Calculated properties

the aqueous equilibrium [VOCl(H2O)4]⁺ ⇌ [VOCl(OH)(H2O)2] + H2O + H⁺ was studied in LC-ωPBE-D3(BJ)/SMD//B3LYP-D4 with no outer waters and a literature proton hydration energy (remark: the same calculation in ωB97M-V/SMD missed its lab check; the method's mean absolute error on like measurements is 4.1 log units), where its negative base-10 logarithm of the acid dissociation constant at 25 °C equals 2.2.
the reaction [Mn(OH)2(H2O)4](aq) ⇌ [Mn(OH)3(H2O)2]⁻(aq) + H2O + H⁺(aq) was studied in r2SCAN-D4/SMD//B3LYP-D4 with 12 explicit outer waters (remark: the same calculation in ωB97M-V/SMD missed its lab check; the method's mean absolute error on like measurements is 2.6 log units), where its negative base-10 logarithm of the acid dissociation constant at 25 °C equals 10.5.
Within PBE0-D3(BJ)/SMD//B3LYP-D4 with 12 explicit outer waters, the ionization equilibrium [WOF4(OH)]⁻ ⇌ H⁺ + [WO2F4]²⁻ in water (remark: the same calculation in ωB97M-V/SMD missed its lab check; the method's mean absolute error on like measurements is 2.2 log units) is found to have a negative base-10 logarithm of the acid dissociation constant at 25 °C of -1.8.
Within ωB97M-V/SMD//B3LYP-D4 with 12 explicit outer waters plus a DLPNO-CCSD(T) correction found without them, the dissociation of HCO3⁻ into H⁺ and CO3²⁻ in water (ligand, in any protonation state: carbonate) (remark: the method's mean absolute error on like measurements is 1.0 log units) is found to have a negative base-10 logarithm of the acid dissociation constant at 25 °C of 12.0.
the ionization equilibrium [WO2(C2O4)(OH)(H2O)]⁻ ⇌ H⁺ + [WO2(C2O4)(OH)2]²⁻ in water (ligand, in any protonation state: oxalate) was studied in ωB97M-V/SMD//B3LYP-D4 with 12 explicit outer waters plus a DLPNO-CCSD(T) correction found without them (remark: the same calculation in ωB97M-V/SMD missed its lab check; the method's mean absolute error on like measurements is 1.9 log units; a structure keeps a stray imaginary mode), where its negative base-10 logarithm of the acid dissociation constant at 25 °C equals 4.6.
Within ωB97M-V/SMD//B3LYP-D4 with 12 explicit outer waters plus a DLPNO-CCSD(T) correction found without them, the ionization equilibrium [MoO2(C3H2O4)(OH)(H2O)]⁻ ⇌ H⁺ + [MoO3(C3H2O4)(H2O)]²⁻ in water (ligand, in any protonation state: malonate) (remark: the same calculation in ωB97M-V/SMD missed its lab check; the method's mean absolute error on like measurements is 1.9 log units) is found to have a negative base-10 logarithm of the acid dissociation constant at 25 °C of 1.6.
the ionization equilibrium [AsO2(HO2)(OH)]⁻ ⇌ H⁺ + [AsO3(HO2)]²⁻ in water (ligand, in any protonation state: peroxide) was studied in LC-ωPBE-D3(BJ)/SMD//B3LYP-D4 with no outer waters and a literature proton hydration energy (remark: the same calculation in ωB97M-V/SMD missed its lab check; the method's mean absolute error on like measurements is 4.1 log units), where its negative base-10 logarithm of the acid dissociation constant at 25 °C equals 13.8.
Within r2SCAN-D4/SMD//B3LYP-D4 with 12 explicit outer waters, the aqueous equilibrium [MoO2(C2H4NO2)(C2H5NO2)(OH)] ⇌ [MoO3(C2H4NO2)(C2H5NO2)]⁻ + H⁺ (ligand, in any protonation state: glycinate) (remark: the same calculation in ωB97M-V/SMD missed its lab check; the method's mean absolute error on like measurements is 2.6 log units) is found to have a negative base-10 logarithm of the acid dissociation constant at 25 °C of -0.6.
Within r2SCAN-D4/SMD//B3LYP-D4 with 12 explicit outer waters, H⁺ release from aqueous [NbO(OH)2(H2O)3]⁺ to form dissolved [NbO(OH)3(H2O)2] (remark: the same calculation in ωB97M-V/SMD missed its lab check; the method's mean absolute error on like measurements is 2.6 log units) is found to have a negative base-10 logarithm of the acid dissociation constant at 25 °C of 2.3.
the solution-phase equilibrium [In(C4H4O6)(H2O)4]⁺ ⇄ [In(C4H4O6)(OH)(H2O)2] + H⁺ + H2O (solvent: water) (ligand, in any protonation state: L-tartrate) was studied in r2SCAN-D4/SMD//B3LYP-D4 with 12 explicit outer waters (remark: the same calculation in ωB97M-V/SMD missed its lab check; the method's mean absolute error on like measurements is 2.6 log units), where its negative base-10 logarithm of the acid dissociation constant at 25 °C equals 0.7.
the aqueous equilibrium [Cu(C2H3O2)(H2O)] ⇌ [Cu(C2H3O2)(OH)]⁻ + H⁺ (ligand, in any protonation state: acetate) was studied in ωB97M-V/SMD//B3LYP-D4 with 12 explicit outer waters plus a DLPNO-CCSD(T) correction found without them (remark: the same calculation in ωB97M-V/SMD missed its lab check; the method's mean absolute error on like measurements is 1.9 log units), where its negative base-10 logarithm of the acid dissociation constant at 25 °C equals 7.3.
Within PBE0-D3(BJ)/SMD//B3LYP-D4 with 12 explicit outer waters, the aqueous equilibrium HS⁻ ⇌ S²⁻ + H⁺ (ligand, in any protonation state: sulfide) (remark: the method's mean absolute error on like measurements is 1.6 log units) is found to have a negative base-10 logarithm of the acid dissociation constant at 25 °C of 18.2.
Within LC-ωPBE-D3(BJ)/SMD//B3LYP-D4 with no outer waters and a literature proton hydration energy, [Ga(OH)(H2O)5]2+ = [Ga(OH)2(H2O)4]+ + H+ (aqueous) (remark: the same calculation in ωB97M-V/SMD missed its lab check; the method's mean absolute error on like measurements is 4.1 log units) is found to have a negative base-10 logarithm of the acid dissociation constant at 25 °C of 1.3.
Within r2SCAN-D4/SMD//B3LYP-D4 with 12 explicit outer waters, [Al(C2H3O2)(H2O)5]2+ = [Al(C2H3O2)(OH)(H2O)4]+ + H+ (aqueous) (ligand, in any protonation state: acetate) (remark: the same calculation in ωB97M-V/SMD missed its lab check; the method's mean absolute error on like measurements is 2.6 log units) is found to have a negative base-10 logarithm of the acid dissociation constant at 25 °C of 1.8.
the aqueous equilibrium [In(H3SiO4)(H2O)5]²⁺ ⇌ [In(H3SiO4)(OH)(H2O)4]⁺ + H⁺ (ligand, in any protonation state: silicate) was studied in LC-ωPBE-D3(BJ)/SMD//B3LYP-D4 with no outer waters and a literature proton hydration energy (remark: the same calculation in ωB97M-V/SMD missed its lab check; the method's mean absolute error on like measurements is 4.1 log units), where its negative base-10 logarithm of the acid dissociation constant at 25 °C equals 3.1.
BiCl2(H2O)6+ = BiCl2(OH)(H2O)2 + 3 H2O + H+ (aqueous) was studied in PBE0-D3(BJ)/SMD//B3LYP-D4 with no outer waters and a literature proton hydration energy (remark: the same calculation in ωB97M-V/SMD missed its lab check; the method's mean absolute error on like measurements is 4.1 log units), where its negative base-10 logarithm of the acid dissociation constant at 25 °C equals -1.7.
Within r2SCAN-D4/SMD//B3LYP-D4 with 12 explicit outer waters, the aqueous acid–base equilibrium [GeF(OH)3(H2O)] ⇌ H⁺ + [GeF(OH)4]⁻ (remark: the same calculation in ωB97M-V/SMD missed its lab check; the method's mean absolute error on like measurements is 2.6 log units) is found to have a negative base-10 logarithm of the acid dissociation constant at 25 °C of 4.9.
H⁺ release from C4H7NO4 forming C4H6NO4⁻ in aqueous medium (ligand, in any protonation state: iminodiacetate) was studied in DLPNO-CCSD(T)/CBS//B3LYP-D4 plus ωB97M-V/SMD solvation with no outer waters and a literature proton hydration energy (remark: the same calculation in ωB97M-V/SMD missed its lab check; the method's mean absolute error on like measurements is 3.2 log units), where its negative base-10 logarithm of the acid dissociation constant at 25 °C equals 4.0.
Within r2SCAN-D4/SMD//B3LYP-D4 with no outer waters and a literature proton hydration energy, the aqueous acid–base equilibrium [WO2(C3H3O4)(OH)(H2O)] ⇌ H⁺ + [WO2(C3H2O4)(OH)(H2O)]⁻ (ligand, in any protonation state: malonate) (remark: the same calculation in ωB97M-V/SMD missed its lab check; the method's mean absolute error on like measurements is 4.0 log units) is found to have a negative base-10 logarithm of the acid dissociation constant at 25 °C of -2.2.
the aqueous acid–base equilibrium [RuO(O2)(OH)2(H2O)] ⇌ H⁺ + [RuO(O2)(OH)3]⁻ (ligand, in any protonation state: peroxide) was studied in ωB97M-V/SMD//B3LYP-D4 with 12 explicit outer waters (remark: this method missed its lab check; the method's mean absolute error on like measurements is 1.6 log units; a ligand is largely a radical, so the oxidation state is only formal), where its negative base-10 logarithm of the acid dissociation constant at 25 °C equals 8.7 and its standard Gibbs free energy of reaction at 25 °C equals 49.7 kJ/mol.
the ionization equilibrium [Co(C6H5O7)(H2O)3]⁻ ⇌ H⁺ + [Co(C6H5O7)(OH)(H2O)2]²⁻ in water (ligand, in any protonation state: citrate) was studied in PBE0-D3(BJ)/SMD//B3LYP-D4 with no outer waters and a literature proton hydration energy (remark: the same calculation in ωB97M-V/SMD missed its lab check; the method's mean absolute error on like measurements is 4.1 log units), where its negative base-10 logarithm of the acid dissociation constant at 25 °C equals 15.6.
Within PBE0-D3(BJ)/SMD//B3LYP-D4 with 12 explicit outer waters, the aqueous equilibrium [Bi(OH)2(H2O)4]⁺ ⇌ [Bi(OH)3(H2O)] + 2 H2O + H⁺ (remark: the same calculation in ωB97M-V/SMD missed its lab check; the method's mean absolute error on like measurements is 2.2 log units) is found to have a negative base-10 logarithm of the acid dissociation constant at 25 °C of 4.8.
Within ωB97M-V/SMD//B3LYP-D4 with no outer waters and a literature proton hydration energy, the aqueous acid–base equilibrium [RuF(OH)3(H2O)2] ⇌ H⁺ + [RuF(OH)4(H2O)]⁻ (remark: this method missed its lab check; the method's mean absolute error on like measurements is 4.1 log units) is found to have a negative base-10 logarithm of the acid dissociation constant at 25 °C of 5.5 and a standard Gibbs free energy of reaction at 25 °C of 31.2 kJ/mol.
Within ωB97M-V/SMD//B3LYP-D4 with 12 explicit outer waters plus a DLPNO-CCSD(T) correction found without them, the aqueous equilibrium [NbOF(OH)2(H2O)2] ⇌ [NbOF(OH)3(H2O)]⁻ + H⁺ (remark: the same calculation in ωB97M-V/SMD missed its lab check; the method's mean absolute error on like measurements is 1.9 log units) is found to have a negative base-10 logarithm of the acid dissociation constant at 25 °C of 8.5.
the aqueous equilibrium HSO4⁻ ⇌ SO4²⁻ + H⁺ (ligand, in any protonation state: sulfate) was studied in LC-ωPBE-D3(BJ)/SMD//B3LYP-D4 with no outer waters and a literature proton hydration energy (remark: the same calculation in ωB97M-V/SMD missed its lab check; the method's mean absolute error on like measurements is 3.8 log units), where its negative base-10 logarithm of the acid dissociation constant at 25 °C equals 8.3.
the reaction [Co(H2O)6]³⁺ ⇌ [Co(OH)(H2O)5]²⁺ + H⁺ in aqueous solution was studied in DLPNO-CCSD(T)/CBS//B3LYP-D4 plus ωB97M-V/SMD solvation with no outer waters and a literature proton hydration energy (remark: the same calculation in ωB97M-V/SMD missed its lab check; the method's mean absolute error on like measurements is 4.4 log units), where its negative base-10 logarithm of the acid dissociation constant at 25 °C equals -9.0.
the reaction [Ru(NH3)3(H2O)3]³⁺ ⇌ [Ru(NH3)3(OH)(H2O)2]²⁺ + H⁺ in aqueous solution was studied in r2SCAN-D4/SMD//B3LYP-D4 with no outer waters and a literature proton hydration energy (remark: the same calculation in ωB97M-V/SMD missed its lab check; the method's mean absolute error on like measurements is 4.0 log units), where its negative base-10 logarithm of the acid dissociation constant at 25 °C equals -3.9.
the aqueous equilibrium [Co(C3H4N2)(H2O)5]²⁺ ⇌ [Co(C3H4N2)(OH)(H2O)4]⁺ + H⁺ (ligand, in any protonation state: imidazole) was studied in LC-ωPBE-D3(BJ)/SMD//B3LYP-D4 with no outer waters and a literature proton hydration energy (remark: the same calculation in ωB97M-V/SMD missed its lab check; the method's mean absolute error on like measurements is 4.1 log units), where its negative base-10 logarithm of the acid dissociation constant at 25 °C equals 12.2.
H⁺ release from C5H9NO2 forming C5H8NO2⁻ in aqueous medium (ligand, in any protonation state: L-prolinate) was studied in PBE0-D3(BJ)/SMD//B3LYP-D4 with no outer waters and a literature proton hydration energy (remark: the same calculation in ωB97M-V/SMD missed its lab check; the method's mean absolute error on like measurements is 3.8 log units), where its negative base-10 logarithm of the acid dissociation constant at 25 °C equals 13.9.
Within PBE0-D3(BJ)/SMD//B3LYP-D4 with no outer waters and a literature proton hydration energy, the dissociation of C3H6NO3⁻ into H⁺ and C3H5NO3²⁻ in water (ligand, in any protonation state: L-serinate) (remark: the same calculation in ωB97M-V/SMD missed its lab check; the method's mean absolute error on like measurements is 3.8 log units) is found to have a negative base-10 logarithm of the acid dissociation constant at 25 °C of 26.2.
the aqueous acid–base equilibrium [ReO3Cl(H2O)2] ⇌ H⁺ + [ReO3Cl(OH)(H2O)]⁻ was studied in r2SCAN-D4/SMD//B3LYP-D4 with 12 explicit outer waters (remark: the same calculation in ωB97M-V/SMD missed its lab check; the method's mean absolute error on like measurements is 2.6 log units; a species may have a lower form), where its negative base-10 logarithm of the acid dissociation constant at 25 °C equals 2.4.
the aqueous equilibrium [Cr(OH)(H2O)4]⁺ ⇌ [Cr(OH)2(H2O)2] + H2O + H⁺ was studied in ωB97M-V/SMD//B3LYP-D4 with 12 explicit outer waters (remark: this method missed its lab check; the method's mean absolute error on like measurements is 1.6 log units), where its negative base-10 logarithm of the acid dissociation constant at 25 °C equals 7.9 and its standard Gibbs free energy of reaction at 25 °C equals 45.2 kJ/mol.